transition-state theory on HSE06-D3(BJ)//r²SCAN+rVV10 gives tetrakis(dimethylamido)hafnium adsorbed on a full inhibitor layer of benzotriazole (bound by benzotriazole + OH* → C6H4N3* + H2O; 2.1 per nm²) on amorphous SiO2 with 4.1 OH per nm² (1.45 nm² cell) (remark: not checked against measurements; one patch of a glass that a learned potential made; the slab has a lower form; with estimated vibrations) an Arrhenius activation energy of molecular desorption at 250 °C of 0.83 eV, a log10 of the rate constant for non-dissociative desorption in s⁻¹ at 150 °C of 9.1, a log10 of the rate constant for non-dissociative desorption in s⁻¹ at 250 °C of 11.1 and a log10 of the rate constant for non-dissociative desorption in s⁻¹ at 350 °C of 12.3.